{"compound": "Sc2C3N6", "space_group": "R-3c", "method": "r2SCAN", "magnetic moment per atom [μ_B/atom]": 0.00}
{"compound": "Ag2LaSi2", "space_group": "I4/mmm", "method": "r2SCAN", "magnetic moment per atom [μ_B/atom]": 0.00}
{"compound": "IrSn2", "space_group": "Fm-3m", "method": "r2SCAN", "magnetic moment per atom [μ_B/atom]": 0.00}
{"compound": "BaSr2As2O8", "space_group": "R-3m", "method": "r2SCAN", "magnetic moment per atom [μ_B/atom]": 0.00}
{"compound": "TiMnNa2S4", "space_group": "P2/m", "method": "r2SCAN", "remark": "the magnetic order is undecided", "magnetic moment per atom [μ_B/atom]": 0.62}
{"compound": "Ag3GaP2O8", "space_group": "C2/m", "method": "r2SCAN", "magnetic moment per atom [μ_B/atom]": 0.00}
{"compound": "CaGaSn", "space_group": "P63/mmc", "method": "r2SCAN", "magnetic moment per atom [μ_B/atom]": 0.00}
{"compound": "PbCa2O4", "space_group": "Pbam", "method": "r2SCAN+rVV10", "magnetic moment per atom [μ_B/atom]": 0.00}
{"compound": "SnTh2N2", "space_group": "I4/mmm", "method": "r2SCAN", "magnetic moment per atom [μ_B/atom]": 0.00}
{"compound": "HfTiO4", "space_group": "P-1", "method": "r2SCAN+U", "magnetic moment per atom [μ_B/atom]": 0.00}
{"compound": "Pt6LaB2", "space_group": "P6/mmm", "method": "r2SCAN", "magnetic moment per atom [μ_B/atom]": 0.00}
{"compound": "strontium hexaferrite (Fe12SrO19)", "method": "r2SCANh", "remark": "the magnetic order is undecided", "magnetic moment per atom [μ_B/atom]": 0.62, "expt.": "saturation moment per atom 0.644 μB (magnetoplumbite)"}
{"compound": "AlNaK2O3", "space_group": "Cmme", "method": "r2SCAN", "magnetic moment per atom [μ_B/atom]": 0.00}
{"compound": "Cu4SnP10", "space_group": "R3m", "method": "r2SCAN", "magnetic moment per atom [μ_B/atom]": 0.00}
{"compound": "Ag2MgGeS4", "space_group": "I-4", "method": "r2SCAN+rVV10", "magnetic moment per atom [μ_B/atom]": 0.00}
{"compound": "dolomite-type SrSnB2O6", "method": "r2SCAN", "magnetic moment per atom [μ_B/atom]": 0.00}
{"compound": "RbZr5Te8", "space_group": "C2/m", "method": "r2SCAN+rVV10", "magnetic moment per atom [μ_B/atom]": 0.00}
{"compound": "PdHfLi", "space_group": "P4/nmm", "method": "r2SCAN", "magnetic moment per atom [μ_B/atom]": 0.00}
{"compound": "In2SnSe", "space_group": "I-42d", "method": "HSE06", "magnetic moment per atom [μ_B/atom]": 0.00}
{"compound": "MnGa4", "space_group": "Pnnm", "method": "r2SCAN", "magnetic moment per atom [μ_B/atom]": 0.00}
{"compound": "antifluorite Li2Te", "method": "r2SCAN", "magnetic moment per atom [μ_B/atom]": 0.00}
{"compound": "Fe7Li5O12", "space_group": "P2/m", "method": "r2SCAN+U", "magnetic moment per atom [μ_B/atom]": 1.04}
{"compound": "PdAu3In", "space_group": "Cmcm", "method": "r2SCAN", "magnetic moment per atom [μ_B/atom]": 0.00}
{"compound": "Mn3Cr", "space_group": "Cm", "method": "r2SCAN", "magnetic moment per atom [μ_B/atom]": 1.20}
{"compound": "hexagonal GeSb4Te7", "space_group": "P-3m1", "method": "r2SCAN+rVV10", "magnetic moment per atom [μ_B/atom]": 0.00}
{"compound": "ordered Hf0.75Zr0.25N", "space_group": "P63/mmc", "method": "r2SCAN", "magnetic moment per atom [μ_B/atom]": 0.00}
{"compound": "BaIn2Bi", "space_group": "Cmcm", "method": "r2SCAN+rVV10", "magnetic moment per atom [μ_B/atom]": 0.00}
{"compound": "AlCeSi2", "space_group": "P-3m1", "method": "r2SCAN", "remark": "the magnetic order is undecided", "magnetic moment per atom [μ_B/atom]": 0.25}
{"compound": "L12 TiZn3", "space_group": "Pm-3m", "method": "r2SCAN", "magnetic moment per atom [μ_B/atom]": 0.00}
{"compound": "Al2MgSiN4", "space_group": "I-42m", "method": "r2SCAN+rVV10", "magnetic moment per atom [μ_B/atom]": 0.00}
{"compound": "H2S5", "space_group": "C2/c", "method": "r2SCAN+D4", "magnetic moment per atom [μ_B/atom]": 0.00}
{"compound": "Pd8Co", "space_group": "I4/mmm", "method": "r2SCAN", "magnetic moment per atom [μ_B/atom]": 0.52}